Computed values

At the r2SCAN-D4/SMD//B3LYP-D4 level, NH3-induced Ge-Ge bond breaking in GeH2(GeH3)-GeH3 (a germanium cluster model) in water (3 additional explicit water molecules, 1 M etchant, direct pathway without adduct formation) (remark: this method missed its lab check; the change with temperature is unreliable; ωB97M-V's barriers for Ge and SiGe are far above those from measured etch rates) shows a log10(k_Eyring/s⁻¹) per bond at 80 °C with 1 mol/L etchant of -10.5.
At the PBE0-D3(BJ)/SMD//B3LYP-D4 level, the aqueous oxidation of the Si-Si bond of Si(OH)F-Si on an edge of a ten-atom cage cut from silicon and capped with H, as on a (100) face (a cluster model of silicon) by peracetic acid (3 further explicit waters, etchant at 1 mol/L, multistep oxidation) (remark: this method missed its lab check; the change with temperature is unreliable) shows a log10(k_Eyring/s⁻¹) per bond at 80 °C with 1 mol/L etchant of 2.0.
According to r2SCAN-D4/SMD//B3LYP-D4, the aqueous cleavage of the Al-N bond of Al(OH)2(H2O)-NHAl(OH)2(H2O) (a cluster model of AlN) by NH3 (3 further explicit waters, etchant at 1 mol/L, a path on which the metal first binds the new group) (remark: this method missed its lab check; the change with temperature is unreliable; the metal has fewer neighbors than in many solids, so may react far more easily than its film; the metal may hold too few waters; ωB97M-V's barriers on metals are below measured ones; forms with a further bridge, which can be much lower, were left out) has a log10(k_Eyring/s⁻¹) per bond at 80 °C with 1 mol/L etchant of 3.4.
According to PBE0-D3(BJ)/SMD//B3LYP-D4, the aqueous cleavage of the Si-N bond of Si(OPO(OH)2)(OH)2-NHSiH3 (a cluster model of nitride in phosphoric acid) by acid hydrolysis with H3O⁺ (with 3 extra explicit water molecules and 1 M etchant, via an associative route) (remark: this method missed its lab check; the change with temperature is unreliable; ωB97M-V's Si-N barriers are far below those from measured etch rates) has a log10(k_Eyring/s⁻¹) per bond at 80 °C with 1 mol/L etchant of 8.0 and a log10(k_Eyring/s⁻¹) per bond at 160 °C with 1 mol/L etchant of 6.9.